First-principles data

Task: estimate the BEEF-vdW result for CuO [P42/mmc].
Answer: electronic DOS in a window of about ±0.4 eV centered on the Fermi energy 0.576 states/eV per atom

Q: What does rev-vdW-DF2 give for Al_B in Sr2Pt6BSb [R-3m, no. 166] (site fraction 1/4)?
A: The electronic DOS in a window of about ±0.4 eV centered on the Fermi energy is 0.428 states/eV per atom.

Q: What does LAK give for RbMnO6I [P312, no. 149]?
A: The largest atomic spin magnetic moment is 2.834 μ_B.

Task: estimate the DFT-LDA result for GaAl2PAs2 [Immm, no. 71] (remark: doubtful: it includes the strain energy of another functional's geometry).
Answer: ΔE_f -0.2 eV atom⁻¹

Q: What does rMS-RPBEl give for Mo_Ta in TiTaIr2 [P4/mmm, no. 123] (site fraction 1/8)?
A: The electronic DOS in a window of about ±0.4 eV centered on the Fermi energy is 0.593 states/eV per atom.

Task: estimate the TM result for LaNiSi2 [R-3m, no. 166].
Answer: electronic DOS in a window of about ±0.2 eV centered on the Fermi energy 0.400 states/eV per atom and Fermi-surface average of v_F 5.417 10⁵ m/s

Q: What does HSE06 hybrid DFT give for a (10-10) slab of ZrNiAuAl [P-3m1, no. 164] (11.0-Å-thick slab)?
A: The theoretical E_gap is 0.0 eV.

Task: estimate the r2SCAN meta-GGA result for a (001) slab of YZn3 [Pnma, no. 62] (14.9-Å-thick slab).
Answer: mean NN distance 2.637 angstrom, slab thickness between the outermost nuclei 13.11 angstrom and shortest interatomic distance 2.508 angstrom

Task: estimate the DFT (PBEsol) result for a (10-10) slab of MgLa3Zn4 [R-3m, no. 166] (5.8-Å-thick slab).
Answer: specific surface energy 1.0 J m-2

Q: What does MACE-MPA-0 (machine-learned potential) give for Nb_Sn in stannite-type Cu2HgSnSe4 (site fraction 1/4)?
A: The energy of substitution is -0.2 eV.

Task: estimate the rMGGAC result for Pb2Sn2Se3Te [Amm2, no. 38].
Answer: effective mass of electrons 0.22 m0

Q: What does r2SCAN meta-GGA give for a (010) slab of Ti3Mo5 [C2/m, no. 12] (9.0-Å-thick slab)?
A: The electronic DOS in a window of about ±0.2 eV centered on the Fermi energy is 1.037 states/eV per atom.